gas-phase reaction RhF3 + NH3 → RhF2(NH2) + HF by r2SCAN-D4//PBE0-D3(BJ) (remark: not checked against measurements; a ground state's spin is unsure) → reaction enthalpy change, ΔH_rxn (298 K) -42.2 kJ mol⁻¹
gas-phase reaction Al(CH3CH(CH2)CH3)2Br → Al(CH3CH(CH2)CH3)Br + CH3CH(CH2)CH3 by ωB97M-V//PBE0-D3(BJ) (remark: not checked against measurements) → molar enthalpy of reaction at 298 K 336.4 kJ mol⁻¹
MoCl5 + AlH(CH3)2 → MoHCl4 + Al(CH3)2Cl (gas-phase ligand exchange) by r2SCAN-D4//ωB97X-D3(BJ) (remark: not checked against measurements) → enthalpy change from reactants to products at 298 K -105.9 kJ mol⁻¹
gas-phase reaction Pb(OEt)4 → PbH(OEt)3 + MeCHO by ωB97M-V//PBE0-D3(BJ) (remark: not checked against measurements) → reaction enthalpy change, ΔH_rxn (298 K) 41.0 kJ mol⁻¹, Gibbs energy change on reaction at 298 K and 1 bar -12 kJ mol⁻¹, Gibbs energy change on reaction at 500 K and 1 bar -52 kJ mol⁻¹, Gibbs energy change on reaction at 700 K and 1 bar -91 kJ mol⁻¹
gas-phase reaction Nb((CH3)3CN)(N(CH3)2)3 → Nb(CH3C(CH3)N)(N(CH3)2)3 + CH3 by RPBE//PBE0-D3(BJ) (remark: not checked against measurements) → molar enthalpy of reaction at 298 K 216.9 kJ mol⁻¹
gas-phase protolysis NiCp2 + HI → NiCpI + CpH by r2SCAN-D4//ωB97X-D3(BJ) (remark: the same calculation in ωB97M-V missed its lab check on transition metals' reaction enthalpies) → enthalpy change from reactants to products at 298 K -7.2 kJ mol⁻¹
gas-phase ligand exchange MoO2(acac)2 + Si2H6 → MoH(O)2(acac) + CH3C(O)CHC(CH3)OSiH2SiH3, acac: acetylacetonate by PW6B95-D3(BJ)//ωB97X-D3(BJ) (remark: not checked against measurements) → enthalpy change from reactants to products at 298 K 80.3 kJ mol⁻¹
the gas-phase abstraction ReF6 + H → ReF5 + HF by CCSD(T)//ωB97X-D3(BJ) (remark: the same calculation in ωB97M-V missed its lab check on transition metals' reaction enthalpies; strong spin-orbit coupling is left out) → enthalpy change from reactants to products at 298 K -205.4 kJ mol⁻¹
gas-phase ligand exchange AlH(CH3)2 + AlH(CH3)2 → AlH2(CH3) + Al(CH3)3 by PW6B95-D3(BJ)//ωB97X-D3(BJ) (remark: not checked against measurements) → enthalpy change from reactants to products at 298 K 0.7 kJ mol⁻¹
gas-phase reaction AlH(CH3)I → Al(CH3)I + H by optB88-vdW//PBE0-D3(BJ) (remark: not checked against measurements) → molar enthalpy of reaction at 298 K 333.8 kJ mol⁻¹
gas-phase reaction HfCpCl3 + Si(OH)(OSiH3)3 → HfCp(OH)Cl2 + SiCl(OSiH3)3, second reactant: a molecular model of a lone silanol; surface modeled: silica by PW6B95-D3(BJ)//ωB97X-D3(BJ) (remark: not checked against measurements) → enthalpy change from reactants to products at 298 K 41.5 kJ mol⁻¹
the gas-phase reaction AlHF2 → AlF2 + H by CCSD(T)//PBE0-D3(BJ) (remark: not checked against measurements) → molar enthalpy of reaction at 298 K 360.9 kJ mol⁻¹